Pb4TeS3 (space group Pm-3m)
functional: LDA
remark: doubtful: the cell and its end members may not have kept one structure
formation energy referenced to the Fm3̄m phases of PbS and PbTe: 73.90 meV per atom

Pb₂TeS (space group No. 123)
functional: LDA
formation energy referenced to the Fm3̄m phases of PbS and PbTe: 86.88 meV per atom

Pb₄Te₃S (space group No. 221)
functional: PBEsol
remark: doubtful: the cell and its end members may not have kept one structure
formation energy referenced to the Fm3̄m phases of PbS and PbTe: 58.42 meV per atom